First-principles data

At the r2SCAN+rVV10 level, the reaction SnCl4 → SnCl3* + Cl* on amorphous SiO$_2$ after drying, with exposed, strained Si and a free OH coverage of 1.4 per nm² (1.45 nm² of surface per supercell) (remark: one patch of a glass that a learned potential made; the slab has a lower form) shows a d(Cl–Si) of the new bond in the product of 2.05 angstrom. At the r2SCAN+rVV10 level, the reaction BCl* → B* + Cl* (decomposition of an adsorbed fragment; the group's Cl moves to a surface Si atom that is two bonds from its site) bridging the two atoms of one dimer (Si and Si) on otherwise clean Si(001)-(2×1) surface (slab model with a 2.36 nm² lateral cell) shows a d(Cl-Si) of the new bond, product of 2.09 angstrom.